Computed values

1. MoW2Ru9 (P-3m1): HSE06 volume 13.8 Å³ per atom
2. Ba2Au4ZnGaIn2 (C222), -1% biaxial strain parallel to (001): MACE-MPA-0 (machine-learned potential) volume 25.3 Å³ per atom
3. ScZrTi2P2 (I4mm): r2SCAN-L volume 16.5 Å³ per atom
4. Ga5PAs3Sb (R3m), under uniaxial strain of +0.75% in the [11-20] direction: AM05 volume 24.0 Å³ per atom
5. WMoIrCo (Pmmm), +2.4% biaxial strain parallel to (001): HSE06 volume 14.1 Å³ per atom
6. SnSi3 (P3m1): SCAN volume 23.3 Å³ per atom
7. Pb5C2Ge3 (R3m), pressurized to 4 GPa: LDA volume 22.9 Å³ per atom
8. Nb2TaTiSi2 (Immm): HSE03 volume 16.1 Å³ per atom
9. Ta6AgAu3 (Amm2): r2SCAN volume 17.5 Å³ per atom
10. SrIr2Ge2 (I4/mmm): BLYP volume 20.9 Å³ per atom
11. SrPt2ZnGa (I-4m2): optPBE-vdW volume 20.7 Å³ per atom
12. Sn2PbSi (I-42d), under uniaxial strain of -2% in the [110] direction: r2SCAN volume 31.9 Å³ per atom